Formula & Space group & Theory & Electrons per atom (filled shells, Sn 5s) & Band centre from the valence band top (filled shells, Sn 5s) [eV] & Electrons per atom (filled shells, Sn 5p) & Electrons per atom (filled shells, Ge 4s) & Band centre from the valence band top (filled shells, Ge 4s) [eV] & Electrons per atom (filled shells, Ge 4p) \\
\hline
SnGe$_{4}$Te$_{4}$Se & R3m & r²SCAN+rVV10 & 1.8 & -6.28 & 1.9 & 1.9 & -7.51 & 2.2 \\